First-principles data

* SbB3N4 [Pmm2, orthorhombic]: LDA (remark: doubtful: it includes the strain energy of another functional's geometry) E_f -0.3 eV/atom